Simulation summary

r²SCAN on r²SCAN+rVV10 geometries run on adsorbate-free Mo (110) facet, C atom (bonded to 3 H and Si; one of 3 alike) of intact adsorbed SiMe3Cl, adsorbate coverage of 0.89 per nm² (remark: at best metastable, as a reacted form is lower) finished: net Bader charge of the carbon atom in the ground state = -0.77 e, atoms-in-molecules (AIM) charge on C with the core vacancy present and its charge counted = -1.46 e, screening electrons gained by the adsorbate with the core hole (Bader count, which overstates charge transfer) = 0.36, spread of initial-state C 1s binding-energy shifts over like sites (maximum minus minimum) = 0.15 eV
transition-state theory on optB88-vdW//r²SCAN+rVV10 run on bare (0001) face of ruthenium, reaction [C6H5N]H* + SiH(NMe2)3 → [C6H5N]SiH(NMe2)2* + HNMe2 (SiH(NMe2)3 = tris(dimethylamino)silane) at a full inhibitor layer of aniline (bound by aniline → C6H6N* + ½ H2; 1.9 per nm²), supercell area 1.57 nm², p_gas = 10 Pa (remark: not checked against measurements; with estimated vibrations) finished: log k (base 10, k in s⁻¹) for the surface reaction from the adsorbed state at 250 °C = -1.4
r²SCAN+rVV10 run on individual Rh atom on a free-standing 1H-MoS2 membrane with a single-atom Mo vacancy (remark: not checked against measurements; a trap on the path costs more to leave; assumes that the spin changes freely; leaving the opening costs more) finished: cross-layer diffusion barrier starting at the landing site = 0.12 eV
HSE06-D3(BJ)//r²SCAN+rVV10 run on OH-terminated amorphous HfO2 (6.7 groups/nm²) bearing Ru(dmbd)(CO)2* formed from Ru(dmbd)(CO)3 by CO elimination, reaction Ru(dmbd)(CO)2* + H2 → Ru(dmbd)(CO)(H2)* + CO, in-plane cell area 1.19 nm² (remark: not checked against measurements; a higher saddle may lie on the way; one patch of a glass that a learned potential made; the ligand could probably leave far faster unaided; the precursor's own reaction is doubtful; the saddle covers only part of the step) finished: energy barrier with respect to the adsorbed state = 1.46 eV, apparent barrier (transition state vs. separated reactants) = 1.36 eV
r²SCAN+rVV10 run on amorphous SiBCN with 8% H (modelled as Si28B24N54C8H10), one Ar atom, at one cell's bottleneck, in a ring of 5 Si, 4 B, 1 C and 8 N atoms, centred 1.71 Å from the nearest atom of the undisturbed glass, closest contact Ar to H 1.91 Å, at the transition state (remark: the glass is a bond-switching model) finished: maximum guest harmonic frequency in the frozen-host approximation = 240 1/cm, 2nd highest harmonic frequency of the guest (host atoms fixed) = 110 1/cm
r²SCAN run on N on O's site in amorphous In-Ga oxide (In:Ga = 1:1), at an O site originally bonded to Ga at 1.83 Å, In at 2.09 Å, In at 2.10 Å (remark: a learned potential made the glass; not checked against measurements, and a related check on crystals missed; a single hole may be bound too weakly; one site in one model; includes a lasting rearrangement of the glass; the holes would rather be in the valence band) finished: effective U of the defect = 1.45 eV
RPBE-D3//r²SCAN+rVV10 run on CHF3 on a-Si3N4 with 4.3 NH2 and 4.3 NH per nm², coverage 0.86 × 10¹⁴ cm⁻², molecular state (remark: not checked against measurements; one small patch, and a learned potential made the glass; the surface is metastable, as it has a lower form) finished: binding energy to the surface (negative if bound) = -0.49 eV
r²SCAN+rVV10 run on polar orthorhombic (Pca21) ZrO2 with Y on 12.5% of the cation sites and compensating vacancies on 3.12% of the O sites, with the dopants filling adjacent cation planes in turn, normal to the polar phase's b axis, stress-free, Zr28Y4O62 cell (remark: not checked against measurements; the polar phase is strongly distorted) finished: computed energy band gap (counting any defect levels) = 4.26 eV
DD-PBE0 run on interstitial H2 molecule in amorphous In-Ga-Zn oxide (In:Ga:Zn = 1:1:4), Fermi energy at the conduction band edge, relative to gaseous H2 (remark: a learned potential made the glass; not checked against measurements) finished: std. dev. of E_form among sites neighboring voids where H2 does not dissociate (charge 0) = 0.13 eV
transition-state theory on rev-vdW-DF2//r²SCAN+rVV10 run on non-crystalline SiO2 with 4.1 surface OH per nm², reaction OH* + MeSO3H → O3SMe* + H2O (surface group's replacement), in-plane supercell area 1.45 nm² (remark: not checked against measurements; one patch of a glass that a learned potential made) finished: log10 of the rate coefficient in s⁻¹ for crossing the barrier out of the adsorbed state at 400 °C = 4.7
ωB97X-D3(BJ) run on pre-reactive complex for the protonolysis reaction InF3 + CH3OH → In(CH3O)F2 + HF in the gas phase, multiplicity = 1 finished: relative entropy at 298 K and 1 bar (vs. separated reactants) = -132.8 J/(mol K), q_Hirshfeld (first reactant fragment) = -0.27 e
HSE06 run on α-Al2O3 (R-3c), chlorine-vacancy pair (Cl_O–V_O), most favourable atomic arrangement for each defect charge (remark: the pair may not be bound; the supercell may bias an open shell's anisotropy; not checked against measurements) finished: hydrostatic strain-induced shift in formation energy for charge state q = +2 at ΔV/V = -1.5%, with EF at the valence band maximum = 323 meV, hydrostatic strain-induced shift in formation energy for charge state q = +2 at ΔV/V = +1.5%, with EF at the valence band maximum = -322 meV, change in defect formation energy at -2% biaxial strain in the (001) plane for charge state +2, with the Fermi level at the VBM = 800 meV, change in defect formation energy at +2% biaxial strain in the (001) plane for charge state +2, with the Fermi level at the VBM = -410 meV, strain-induced shift in formation energy for the lowest-energy defect orientation, uniaxial stress along [100], -1% strain, q = +2, EF = E_VBM = 108 meV, strain-induced shift in formation energy for the lowest-energy defect orientation, uniaxial stress along [100], +1% strain, q = +2, EF = E_VBM = -125 meV
HSE06 run on Si, substitutional bismuth impurity (Bi_Si), total spin moment of 0 μB in the +1 charge state and 1 μB in the 0 charge state (remark: depends on the cell's size; such values missed their lab check) finished: relaxation energy in charge state +1, from the equilibrium geometry of charge state 0 = 0.01 eV, Huang-Rhys parameter for charge state +1, from the relaxed geometry of charge state 0 = 0.32, effective phonon energy at charge +1, +1/0 configuration coordinate = 40 meV, relaxation energy in charge state 0, from the equilibrium geometry of charge state +1 = 0.01 eV, Huang-Rhys parameter for charge state 0, from the relaxed geometry of charge state +1 = 0.31, effective phonon energy at charge 0, +1/0 configuration coordinate = 37 meV
optB88-vdW//r²SCAN+rVV10 run on bare TiN(100) surface, reaction Mo(NtBu)2(NMe2)2 → Mo(NtBu)2(NMe2)* + NMe2* (Mo(NtBu)2(NMe2)2 = bis(tert-butylimido)bis(dimethylamido)molybdenum) at a full inhibitor layer of pyridine (bound by pyridine → C5H4N* + ½ H2; 4.5 per nm²), less one molecule per cell,, in-plane cell area 1.78 nm² (remark: not checked against measurements; from a constrained structure, not a true saddle) finished: apparent barrier (transition state vs. separated reactants) = 0.36 eV, energy barrier with respect to the adsorbed state = 1.33 eV, shift of the transition-state energy by the inhibitor, inhibited less uninhibited surface, each at its best site = 2.98 eV
r²SCAN+rVV10 run on HF/NiSi(010) adsorption system, bare substrate, Pnma axes with b < a and b < c, coverage 0.89 per nm², reacted: split into F (on Si) and H (on Si), 1 F-H bond opened (remark: not checked against measurements; the thin slab distorts; the surface is metastable, as it has a lower form; other products may be lower) finished: reactive chemisorption energy, gas-phase reference (negative = exothermic) = -2.55 eV
RPBE on r²SCAN+rVV10 geometries run on one Cs atom on free-standing monolayer 1H-MoS2 with a vacancy of one Mo and three of its S neighbours (cut from the upper face) (remark: the same calculation in r2SCAN+rVV10 missed its lab check) finished: maximum binding energy over all sites, relative to the free atom (positive = bound) = 2.49 eV, transition-state energy for penetration relative to the free atom = 2.91 eV, energy at the most stable site relative to an adatom on the pristine sheet = -1.10 eV, energy relative to an adatom on the pristine sheet at the transition state for passing through = 4.29 eV
HSE06 run on 3C-SiC (F-43m), Cl on C's site, in its lowest form at each charge (remark: not checked against measurements) finished: hydrostatic strain-induced shift in formation energy for charge state q = +1 at ΔV/V = -1.5%, with EF at the valence band maximum = 236 meV, hydrostatic strain-induced shift in formation energy for charge state q = +1 at ΔV/V = +1.5%, with EF at the valence band maximum = -233 meV, change in defect formation energy at -2% biaxial strain in the (001) plane for charge state +1, with the Fermi level at the VBM = 465 meV, change in defect formation energy at +2% biaxial strain in the (001) plane for charge state +1, with the Fermi level at the VBM = -305 meV, formation energy relative to the unstrained crystal at -1% strain under [110] uniaxial stress, charge +1, Fermi energy at the valence band edge = 171 meV, formation energy relative to the unstrained crystal at +1% strain under [110] uniaxial stress, charge +1, Fermi energy at the valence band edge = -79 meV
B2GP-PLYP-D3(BJ)//ωB97X-D3(BJ) run on gas-phase dissociative ionization e⁻ + Ir(Me-amd)2 → Ir(Me-amd)⁺ + Me-amd + 2 e⁻, Me-amd: N,N'-dimethylacetamidinato (remark: not checked against measurements) finished: thermodynamic energy threshold E_thr at 0 K = 11.21 eV
DD-r²SCAN run on Ge, interstitial carbon (C_i), most favourable atomic arrangement for each defect charge (remark: the spin is unsure) finished: P_min (q = 0), lowest principal value of the elastic dipole tensor Pij (P > 0 for expansion) = -2.7 eV, middle principal value of the elastic dipole tensor Pij at q = 0 (positive = expands the crystal) = 5.6 eV, elastic dipole tensor, max. principal value (q = 0, > 0 for expansion) = 15.3 eV
PBEsol + Boltzmann transport with a constant mean free path run on SrNi2As2 (I4/mmm), r2SCAN structure (remark: the same calculation in r2SCAN missed its lab check; so anisotropic that a polycrystal's value can lie far from the mean) finished: ordinary Hall effect (OHE) coefficient in a weak a-axis magnetic field at 295 K (negative for electrons) = 0.292 ×10⁻¹⁰ m³/C, RH (ordinary, B → 0, B ∥ c, T = 295 K, negative if electron-like) = -0.128 ×10⁻¹⁰ m³/C, low-field ordinary Hall constant at 295 K, averaged over field directions (positive if hole-like) = 0.152 ×10⁻¹⁰ m³/C
B2GP-PLYP-D3(BJ)//ωB97X-D3(BJ) run on gas-phase dissociative electron attachment e⁻ + Ir(EtCp)2 → Ir(EtCp)⁻ + EtCp (remark: not checked against measurements) finished: thermodynamic energy threshold E_thr at 0 K = 3.85 eV
HSE06 on r²SCAN geometries run on InGaZnO4 with an amorphous structure, Zn atom (bonded to 4 O; 3.91 Å from the defect) at interstitial H (charge -1; as a hydroxyl; nearest metals Ga at 2.4 Å, Ga at 2.5 Å, Zn at 2.8 Å, Ga at 2.9 Å and Ga at 3.1 Å) (remark: such values missed their lab check; a learned potential made the glass; metals trap two of the electrons, and in HSE06 such forms are almost never as stable as charge +1) finished: ⁶⁷Zn quadrupole coupling constant (C_Q) = 23.6 MHz
r²SCAN+rVV10 run on single Cu atom on freestanding pristine monolayer 1T-HfSe2 (remark: this method missed its lab check) finished: maximum binding energy over all sites, relative to the free atom (positive = bound) = 2.87 eV, E_f at the lowest-energy site (μ_Cu = bulk Cu) = 1.27 eV
GGA-PBEsol run on rutile SnO2, niobium-on-tin substitution (Nb_Sn), net charge +1 e finished: minimum principal value of the onsite force-constant tensor Φii of the niobium atom = 17.3 eV/Å², on-site IFC of Nb (intermediate axis) = 22.7 eV/Å², on-site force constant of Nb along the stiffest direction = 30.6 eV/Å²
HSE06 on r²SCAN geometries run on amorphous 4:2:3 indium-gallium-zinc oxide, Zn atom (bonded to 4 O; 2.10 Å from the defect) at an O vacancy (charge +2; the missing O was bonded to 1 In, 1 Ga and 2 Zn; nearest metals Zn at 2.1 Å, In at 2.5 Å, Ga at 2.6 Å, Zn at 2.7 Å and Zn at 3.5 Å) (remark: such values missed their lab check; a learned potential made the glass; includes a lasting rearrangement of the glass; the sign means little, as η is near 1) finished: ⁶⁷Zn quadrupole coupling constant (C_Q) = -19.1 MHz
HISS run on N vacancy near the interface of Si3N4 on polar GaN surfaces, interface 1, GaN (0001) (Ga face)/amorphous Si3N4, d = 5.5 Å into the Si3N4, site bonded to 3 Si atoms (remark: one site in one model; shallow levels aren't counted; includes a wider rearrangement of the stack; the defect moves or rebonds away from this site) finished: equilibrium charge state with EF = E_VBM of GaN = 1 e, q (EF at GaN CBM) = -1 e
r²SCAN run on near-interface O vacancy with incorporated H in the Al2O3/Si(001) stack, 0.2 Å into the amorphous Al2O3 from interface 1, the upper (001) face of Si against Al2O3 (remark: one site in one model; shallow levels aren't counted; its depth differs with its charge) finished: ground-state charge state in the p-type limit (EF at the Si VBM) = 1 e, equilibrium charge state at EF = EC in Si = -1 e
r²SCAN+rVV10 run on substrate-free ZrO2 film with a thickness of 6 cation layers, cut parallel to the (001) plane of the polar Pca21 crystal, in-plane lattice biaxially strained by -3%, c is the polar axis, negative face decorated with H⁺ and positive face with OH⁻, each at 1 per 25 Å² (remark: not checked against measurements; rough, as the bare film leaves this phase) finished: formation energy per pair of surface charges from the clean film and H2O (negative when energetically favoured) = -0.421 eV
ωB97X-D3(BJ) run on gaseous AlMe2(hfac)⁻, doublet, anion of: (hexafluoroacetylacetonato)dimethylaluminium finished: zero-point vibrational energy = 3.728 eV
GGA-PBEsol run on TaC (Fm-3m), randomly placed W atoms on Ta sites, 12.0 per 100 lattice sites, or 24% of the Ta sites finished: density ρ = 14.9 g/cm3, relative volume difference from the pristine crystal with the same number of sites (uncertain by 0.5 percentage points or more) = -1.5 %
r²SCAN run on polar Pca2₁ phase of Hf0.5Zr0.5O2 with 6.25 cat.% Y and 6.25 cat.% Ta, zero pressure, single Hf14Zr14Y2Ta2O64 SQS realization, uniform (no nucleation or domain walls) switching via Pbcm with through-plane O displacement past the cations (remark: the same calculation in r2SCAN+rVV10 missed its lab check; real films switch at far lower fields) finished: Ec,int from the path's maximum slope, forward direction = 16.9 MV/cm, intrinsic coercive field from the maximum slope of the switching path, backward = 16.8 MV/cm
B2GP-PLYP-D3(BJ)//ωB97X-D3(BJ) run on electron-attachment-induced cleavage of vapor-phase FNO2 into neutral FNO and the atomic oxygen anion (remark: not checked against measurements) finished: thermodynamic energy threshold E_thr at 0 K = 1.45 eV